Calculations on Zr3Cu3AuPb2 in P-62m with optB88-vdW (remark: doubtful: the cell and its end members may not have kept one structure) yield an enthalpy of mixing ΔH_mix from the P-62m end members Zr3Cu4Pb2 and Zr3Au4Pb2 of -25.29 meV atom⁻¹.